We ran r2SCAN+rVV10 on ordered Na<sub>0.5</sub>Li<sub>0.5</sub>SnBr<sub>1.5</sub>Cl<sub>1.5</sub> (R3) and found that its shear modulus is 5 GPa and its Young's modulus is 13 GPa.